Simulation summary

At the rev-vdW-DF2 level, the activated complex for nitrogen diffusion into the (100) face of copper (1.7 N atoms/nm², between its most stable site on the surface and that up to 2.15 Å deep) shows a vibrational frequency of N in the fixed host (lower of two modes across the path) of 458 cm⁻¹ and a vibrational frequency of N in the fixed host (higher of two modes across the path) of 499 cm⁻¹.
At the rev-vdW-DF2 level, cyclo[C(CCH3)CHCHCHCH]* → cyclo[C(CCH3)CCHCHCH]* + H* on the Si-terminated (111) surface of CoSi2 (remark: not checked against measurements) shows a reaction energy (each species adsorbed separately) of -0.10 eV.